We ran r2SCAN meta-GGA on MoPt2GeSi2 (Pmc21, orthorhombic) and found that its σ_abs/V for a small spherical nanoparticle in water at λ = 400–700 nm is 8.9 μm²/μm³ and its σ_abs/V for a small spherical nanoparticle in water at λ = 700–1350 nm is 4.1 μm²/μm³.

When Pd2CuGa (Fm-3m) is calculated with r2SCAN meta-GGA, the σ_abs/V for a small spherical nanoparticle in water at λ = 400–700 nm is 28 μm²/μm³ and the σ_abs/V for a small spherical nanoparticle in water at λ = 700–1350 nm is 5.5 μm²/μm³.

We ran r2SCAN meta-GGA on YRh4Bi (F-43m) and found that its σ_abs/V for a small spherical nanoparticle in water at λ = 400–700 nm is 15 μm²/μm³ and its σ_abs/V for a small spherical nanoparticle in water at λ = 700–1350 nm is 2.9 μm²/μm³.

When Y2PtAgGa4 (Amm2, orthorhombic) is calculated with r2SCAN meta-GGA, the σ_abs/V for a small spherical nanoparticle in water at λ = 400–700 nm is 14 μm²/μm³ and the σ_abs/V for a small spherical nanoparticle in water at λ = 700–1350 nm is 4.6 μm²/μm³.

We ran r2SCAN meta-GGA on Y4RhSn8 (Pmm2) and found that its σ_abs/V for a small spherical nanoparticle in water at λ = 400–700 nm is 15 μm²/μm³ and its σ_abs/V for a small spherical nanoparticle in water at λ = 700–1350 nm is 6.2 μm²/μm³.

We ran r2SCAN meta-GGA on Ta3AlB4 (Pmmm, orthorhombic) and found that its σ_abs/V for a small spherical nanoparticle in water at λ = 400–700 nm is 9.9 μm²/μm³ and its σ_abs/V for a small spherical nanoparticle in water at λ = 700–1350 nm is 6.0 μm²/μm³.

We ran r2SCAN meta-GGA on Pd3PtAu2 (P4/mmm) and found that its σ_abs/V for a small spherical nanoparticle in water at λ = 400–700 nm is 17 μm²/μm³ and its σ_abs/V for a small spherical nanoparticle in water at λ = 700–1350 nm is 3.6 μm²/μm³.

We ran r²SCAN+rVV10 on CaHfBi2 (R3m, rhombohedral) and found that its σ_abs/V for a small spherical nanoparticle in water at λ = 400–700 nm is 13 μm²/μm³ and its σ_abs/V for a small spherical nanoparticle in water at λ = 700–1350 nm is 6.4 μm²/μm³.

We ran r2SCAN meta-GGA on Ti6IrGa (Pm-3, cubic) and found that its σ_abs/V for a small spherical nanoparticle in water at λ = 400–700 nm is 15 μm²/μm³ and its σ_abs/V for a small spherical nanoparticle in water at λ = 700–1350 nm is 3.7 μm²/μm³.

When SbTe2Se6 (C2/m) is calculated with r²SCAN+rVV10, the σ_abs/V for a small spherical nanoparticle in water at λ = 400–700 nm is 6.5 μm²/μm³ and the σ_abs/V for a small spherical nanoparticle in water at λ = 700–1350 nm is 1.5 μm²/μm³.

We ran r2SCAN meta-GGA on Sc3Hg4Cd (R-3m, rhombohedral) and found that its σ_abs/V for a small spherical nanoparticle in water at λ = 400–700 nm is 17 μm²/μm³ and its σ_abs/V for a small spherical nanoparticle in water at λ = 700–1350 nm is 5.6 μm²/μm³.

We ran r2SCAN meta-GGA on Y2ScIn2 (Immm, orthorhombic) and found that its σ_abs/V for a small spherical nanoparticle in water at λ = 400–700 nm is 24 μm²/μm³ and its σ_abs/V for a small spherical nanoparticle in water at λ = 700–1350 nm is 6.9 μm²/μm³.

We ran r2SCAN meta-GGA on PtAlTeO6 (P42nm, tetragonal) and found that its σ_abs/V for a small spherical nanoparticle in water at λ = 400–700 nm is 7.3 μm²/μm³ and its σ_abs/V for a small spherical nanoparticle in water at λ = 700–1350 nm is 17 μm²/μm³.

We ran r2SCAN meta-GGA on Sr2Pd4Sb3 (Cmce) and found that its σ_abs/V for a small spherical nanoparticle in water at λ = 400–700 nm is 22 μm²/μm³ and its σ_abs/V for a small spherical nanoparticle in water at λ = 700–1350 nm is 7.6 μm²/μm³.

We ran r2SCAN meta-GGA on VNiRuGe (I-4m2) and found that its σ_abs/V for a small spherical nanoparticle in water at λ = 400–700 nm is 8.3 μm²/μm³ and its σ_abs/V for a small spherical nanoparticle in water at λ = 700–1350 nm is 3.4 μm²/μm³.

We ran r2SCAN meta-GGA on LaSc2Ag2Sn2 (R-3m, rhombohedral) and found that its σ_abs/V for a small spherical nanoparticle in water at λ = 400–700 nm is 13 μm²/μm³ and its σ_abs/V for a small spherical nanoparticle in water at λ = 700–1350 nm is 4.2 μm²/μm³.

We ran r2SCAN meta-GGA on YCuIn (P63/mmc, hexagonal) and found that its σ_abs/V for a small spherical nanoparticle in water at λ = 400–700 nm is 25 μm²/μm³ and its σ_abs/V for a small spherical nanoparticle in water at λ = 700–1350 nm is 7.2 μm²/μm³.

We ran r2SCAN meta-GGA on GaSn2 (R-3m, rhombohedral) and found that its σ_abs/V for a small spherical nanoparticle in water at λ = 400–700 nm is 3.8 μm²/μm³ and its σ_abs/V for a small spherical nanoparticle in water at λ = 700–1350 nm is 2.3 μm²/μm³.

When Ti3NiIr2Al3 (P-62m, hexagonal) is calculated with r2SCAN meta-GGA, the σ_abs/V for a small spherical nanoparticle in water at λ = 400–700 nm is 11 μm²/μm³ and the σ_abs/V for a small spherical nanoparticle in water at λ = 700–1350 nm is 2.8 μm²/μm³.

We ran r2SCAN meta-GGA on ZrCu4Zn4 (I4/mmm) and found that its σ_abs/V for a small spherical nanoparticle in water at λ = 400–700 nm is 15 μm²/μm³ and its σ_abs/V for a small spherical nanoparticle in water at λ = 700–1350 nm is 4.0 μm²/μm³.

We ran r2SCAN meta-GGA on Rh4InSb3 (Pm, monoclinic) and found that its σ_abs/V for a small spherical nanoparticle in water at λ = 400–700 nm is 14 μm²/μm³ and its σ_abs/V for a small spherical nanoparticle in water at λ = 700–1350 nm is 3.6 μm²/μm³.

We ran r2SCAN meta-GGA on Sc2Rh5In (Pbam) and found that its σ_abs/V for a small spherical nanoparticle in water at λ = 400–700 nm is 11 μm²/μm³ and its σ_abs/V for a small spherical nanoparticle in water at λ = 700–1350 nm is 5.9 μm²/μm³.

When TiW2AlC2 (P63/mmc, hexagonal) is calculated with r2SCAN meta-GGA, the σ_abs/V for a small spherical nanoparticle in water at λ = 400–700 nm is 11 μm²/μm³ and the σ_abs/V for a small spherical nanoparticle in water at λ = 700–1350 nm is 5.4 μm²/μm³.

When TlMn3S6 (P-3m1) is calculated with r²SCAN+rVV10, the σ_abs/V for a small spherical nanoparticle in water at λ = 400–700 nm is 15 μm²/μm³ and the σ_abs/V for a small spherical nanoparticle in water at λ = 700–1350 nm is 6.4 μm²/μm³.

When CuFeS4 (P2/m, monoclinic) is calculated with r2SCAN meta-GGA, the σ_abs/V for a small spherical nanoparticle in water at λ = 400–700 nm is 11 μm²/μm³ and the σ_abs/V for a small spherical nanoparticle in water at λ = 700–1350 nm is 7.3 μm²/μm³.

We ran r2SCAN meta-GGA on CaPd5Bi2 (Immm, orthorhombic) and found that its σ_abs/V for a small spherical nanoparticle in water at λ = 400–700 nm is 19 μm²/μm³ and its σ_abs/V for a small spherical nanoparticle in water at λ = 700–1350 nm is 5.7 μm²/μm³.

When YPd7Te2 (I4/mmm) is calculated with r2SCAN meta-GGA, the σ_abs/V for a small spherical nanoparticle in water at λ = 400–700 nm is 17 μm²/μm³ and the σ_abs/V for a small spherical nanoparticle in water at λ = 700–1350 nm is 5.2 μm²/μm³.

We ran r²SCAN+rVV10 on La3Si3Cl2 (C2/m, monoclinic) and found that its σ_abs/V for a small spherical nanoparticle in water at λ = 400–700 nm is 14 μm²/μm³ and its σ_abs/V for a small spherical nanoparticle in water at λ = 700–1350 nm is 6.4 μm²/μm³.

When SrLa2Au (P4mm) is calculated with r2SCAN meta-GGA, the σ_abs/V for a small spherical nanoparticle in water at λ = 400–700 nm is 27 μm²/μm³ and the σ_abs/V for a small spherical nanoparticle in water at λ = 700–1350 nm is 5.0 μm²/μm³.

When Ca2Pt4InSi3 (P-4m2, tetragonal) is calculated with r2SCAN meta-GGA, the σ_abs/V for a small spherical nanoparticle in water at λ = 400–700 nm is 27 μm²/μm³ and the σ_abs/V for a small spherical nanoparticle in water at λ = 700–1350 nm is 5.6 μm²/μm³.

We ran r2SCAN meta-GGA on HfTiRh (P4/mmm, tetragonal) and found that its σ_abs/V for a small spherical nanoparticle in water at λ = 400–700 nm is 12 μm²/μm³ and its σ_abs/V for a small spherical nanoparticle in water at λ = 700–1350 nm is 4.6 μm²/μm³.

When BiIn2Se4 (Imma) is calculated with r²SCAN+rVV10, the σ_abs/V for a small spherical nanoparticle in water at λ = 400–700 nm is 6.4 μm²/μm³ and the σ_abs/V for a small spherical nanoparticle in water at λ = 700–1350 nm is 6.3 μm²/μm³.